When Heusler SnCuNi₂ (ε_[001] = +0.75%, uniaxial) is calculated with r2SCAN, the mass per unit volume is 9.582 g/cm^3, the average nearest-neighbor distance ⟨dNN⟩ is 2.565 Å, the smallest first-neighbour distance of copper is 2.565 Å, the longest Cu–neighbour distance in the first coordination sphere is 2.565 Å and the mean lateral strain ε_lat is -0.365 %.
We ran r2SCAN on tetragonal NiK₃O₂ (#136) (biaxially strained by -3% in the (110) plane) (remark: doubtful: the average over energy may be far from the value at the Fermi level itself, and can even change the other way) and found that its average DOS within approximately ±0.4 eV of the Fermi level is 0.467 states/eV per atom.